amorphous SiO2 with 4.1 F per nm², N atom (bonded to 2 C and Hf; one of 3 alike) of intact adsorbed Hf(NEt2)4, coverage 0.69 per nm²; r2SCAN ΔSCF on r2SCAN+rVV10 geometries (remark: its lab check passed, but had no case like this; one small patch, and a learned potential made the glass; the surface is metastable, as it has a lower form); E_B(N 1s) (adsorbate-free surface E_vac = 0, calibrated to one experimental line): 403.19 eV
monolayer of MoS2, then modified (S replaced by 2 O: 5.7 per nm²), recoil ejection of Mo from the surface, Mo kicked along the outward surface normal, bonded by 3 Mo-S and 3 Mo-O bonds, 3.67 Å beneath the topmost atom, 1.40 nm² supercell, T = 0 K; r2SCAN+rVV10 on r2SCAN geometries (remark: not checked against measurements); unrelaxed removal energy of neutral Mo (all atoms fixed): 13.50 eV
a Ge vacancy near the interface of SiO2 on Si0.5Ge0.5(001) strained to Si, 2.0 Å into the Si0.5Ge0.5 from interface 2, at a site bonded to 1 Ge + 3 Si; TASK (remark: one site in one model; a metastable level in HSE06; the defect moves or rebonds away from this site; includes a wider rearrangement of the stack; not converged with the cell's size; the same calculation in HSE06 missed its lab check); defect transition level (0/-1) above E_V of Si0.5Ge0.5: 0.65 eV
H–Si(110) (one H on each surface Si), ordered monolayer of the alkyne C12H5F17 (Si-H* + R-C≡CH → Si-CH=CHR*, R = 1H,1H,2H,2H-perfluorodecyl), 2.39 × 10¹⁴ molecules/cm², 1 per cell; r2SCAN+rVV10 on rev-vdW-DF2 geometries (remark: this kind of calculation missed its lab check; such changes were mostly too negative); work function shift relative to the uncoated surface, from the vacuum potential step in the absence of band bending: 0.53 eV
GaEt3 adsorbed on amorphous HfO2 with 6.7 F per nm², not dissociated, surface concentration 0.84E14 cm-2; r2SCAN+rVV10 (remark: one small patch, and a learned potential made the glass; the surface is metastable, as it has a lower form); surface preparation energy (distortion to the adsorption geometry): 0.29 eV; adsorbate deformation energy: 0.46 eV; interaction energy of the deformed adsorbate and surface: -2.22 eV; non-local van der Waals contribution to the adsorption energy: -0.71 eV
amorphous multicomponent oxide with In, Ga and Zn cations in a mole ratio of 1:4:1, sample 8, generated by quenching, no defect introduced; HSE06 ΔSCF on r2SCAN geometries (remark: such values missed their lab check; a learned potential made the glass); avg. O 1s − In 3d BE separation shift (sample minus In2O3 crystal): 0.22 eV; Δ(ΔBE) vs. crystalline β-Ga2O3 (mean O 1s BE minus mean Ga 2p BE): -0.18 eV; avg. O 1s − Zn 2p BE separation shift (sample minus ZnO crystal): -0.10 eV
LaF3(0001), ligand transfer F* + Ga(CH3)3 → CH3* + GaF(CH3)2, which hands CH3 to a top La atom (originally bonded to 9 F), in-plane supercell area: 1.33 nm2; RPBE//r2SCAN+rVV10 (remark: not checked against measurements); pre-reaction adsorption energy, negative for a bound state: 0.22 eV; ΔE from separated reactants to adsorbed products, prior to desorption: 1.74 eV
a-InZnO (In:Zn = 1:2), H atom (neighbours Zn at 1.66 Å (which has 3 O), In at 2.37 Å (5 O); nearest O at 2.57 and 2.64 Å) at an O vacancy with one H 2.5 Å away (charge -1; as H on metal; the missing O was bonded to 1 In and 3 Zn; the metals nearest to the vacant site are In at 1.6 Å, Zn at 1.8 Å, Zn at 1.8 Å, Zn at 2.1 Å and In at 3.4 Å); HSE06 on r2SCAN geometries (remark: such values missed their lab check, which had only other elements; a learned potential made the glass; it may ionize in a larger cell; metals trap two of the electrons, and in HSE06 such forms are almost never as stable as charge +1); ²H quadrupole coupling C_Q (eQV_zz/h): 0.050 MHz; EFG asymmetry parameter η: 0.13